DFT results

At the r2SCAN+D3(BJ) level, the BaIrSnGe(100) surface [P4/nmm] (t<sub>film</sub> = 6.3 Å) shows a workfunction of 2.76 eV.
At the DFT-HSE06 level, the (010) surface of Ti3MoC4 [C2/m] (6.1 Å film) shows a workfunction of 4.06 eV.
According to r2SCAN+rVV10, the TaCo<sub>6</sub>Si<sub>6</sub>(10-11) surface [P6/mmm] (t<sub>film</sub> = 10.9 Å) has a workfunction of 5.11 eV.
At the DFT-PBEsol level, the (10-10) surface of Sr2Mg6Sn3 [P-62m] (22.4 Å film) shows a workfunction of 3.46 eV.